Crystal & Case & Theory & Remark & Quadrupole coupling constant e²qQ/h of ⁷⁵As [MHz] \\
\hline
GaAs (gallium(III) arsenide) & silicon atom occupying an arsenic lattice site next to a gallium-on-arsenic antisite, charge +1, spin 1, about Cs symmetry, nucleus: As with 4 Ga at 2.42 to 2.47 Å, 4.03 Å from the atom with the most spin, mean of 2 alike & PBEsol on HSE06 geometries & the ground state is unsure; a mean over unlike nuclei or directions; not a gapped ground state in this method; the sign means little, as η is near 1 & -23.5 \\